Simulation summary

| Formula | Symmetry | System | Functional | Remark | Maximum zone-center phonon frequency (no LO-TO splitting) [cm^-1] |
|---|---|---|---|---|---|
| Al3 Bi1 La2 O9 | P-3m1 | - | MACE-MPA-0 (machine-learned potential) | without LO-TO splitting | 737 |
| Nb1 O6 Pb2 Ti1 | P4/mmm | - | MACE-MPA-0 (machine-learned potential) | without LO-TO splitting | 455 |
| Mo1 O6 W1 | P2<sub>1</sub> | (001) in-plane biaxial strain of +2.4% | PET-MAD-S 1.6 (machine-learned potential) | without LO-TO splitting | 991 |
| C2 Ca1 In2 | P2/m | - | MACE-MPA-0 (machine-learned potential) | without LO-TO splitting | 638 |